{"compound": "Pt₂Rh₂VTi₃", "space_group": "Fmmm", "method": "DFT-HSE06", "remark": "not the ground state; doubtful", "formation energy [eV per atom]": -0.84}
{"compound": "ZnTiB", "space_group": "P-3m1", "method": "mBEEF", "density of states within about 0.2 eV of the Fermi level [states/eV per atom]": 0.320}
{"compound": "BiYO₂I₂", "space_group": "P4mm", "system": "+2% biaxial strain in the (001) plane", "method": "LDA (VWN)", "calculated band gap [eV]": 1.56}
{"compound": "HfZrTiTeS5", "space_group": "P1", "method": "r²SCAN+rVV10", "hole mass (harmonic mean over directions) [m_e]": 0.332}
{"compound": "AlCu₂Ta", "space_group": "P4mm", "method": "rSCAN", "density of states within about 0.2 eV of the Fermi level [states/eV per atom]": 0.363, "mean Fermi velocity [10⁵ m/s]": 6.062}
{"compound": "CdAu₂SiSe₄", "space_group": "I-42m", "method": "DFT (LDA)", "formation energy [eV per atom]": -0.18}
{"compound": "Zn₅MgS₄Se₂", "space_group": "P3m1", "method": "DFT-r2SCAN", "lowest optical phonon at the zone centre (negative if imaginary) [cm⁻¹]": 33.56, "mean lattice thermal conductivity at 300 K [W/(m K)]": 13.05, "lattice thermal conductivity across the c axis at 300 K [W/(m K)]": 15.01, "mean lattice thermal conductivity at 300 K with a single isotope of each element [W/(m K)]": 13.67}
{"compound": "LiAu₄", "space_group": "I4/mmm", "method": "DFT-PBEsol", "remark": "without LO-TO splitting", "highest zone-center phonon [cm⁻¹]": 387}